Simulation summary

Within HSE06 ΔSCF on r2SCAN+rVV10 geometries, an O atom (bonded to C, and to Hf of the surface) of intact adsorbed acetic acid on amorphous HfO$_{2}$ with 6.7 F atoms/nm² (surface concentration Γ = 0.84 nm⁻²) (remark: not checked against measurements; one small patch, and a learned potential made the glass; the surface is metastable, as it has a lower form; at best metastable, as a reacted form is lower; a bond of the surface opens) is found to have an O 1s BE shift (reference: O attached to C in AcOH vapor) of 0.60 eV.

The reaction Si-O + HBr → Si-Br + H-O of one molecule with one Si-O bond in amorphous Si$_{36}$O$_{75}$H$_{6}$ cell representing SiO$_{2}$ with one OH per six silicon atoms (for one 1.61 Å Si–O bond selected for low product energy, attacked Si coordinated by 4 O, leaving O by 2 Si, Si–O–Si angle 141°) was studied in r2SCAN+rVV10 (remark: barely checked against measurements; the glass is a bond-switching model; probably about 0.2 eV too low, to judge by coupled cluster on molecules), where its energy of the activated complex relative to the free gas and the bare glass equals 1.03 eV and its activation energy E$_{a}$ from the lowest-energy pre-reaction state at the bond equals 1.19 eV.